With PET-OMAD-S (machine-learned potential), we obtain for ordered Si0.25Ge0.75O2 (Immm, orthorhombic) a volume of 9.0 Å³ per atom.